Within r²SCAN+rVV10//rev-vdW-DF2, the HfI4 crystal (crystallizing as chains in C2/c, with Z = 4 for the primitive cell) (remark: the same calculation in rev-vdW-DF2 missed its lab check on differences between like compounds; melting and decomposition are ignored; the crystal's vibrations may need more k-points) is found to have a log10 of the vapor pressure in Pa (25 °C) of -3.7, a log10 of the vapor pressure in Pa (150 °C) of 1.8, a log10 of the vapor pressure in Pa (200 °C) of 3.1, a log10 of the vapor pressure in Pa (250 °C) of 4.2 and a sublimation temperature at a vapor pressure of 1 Torr of 435 K.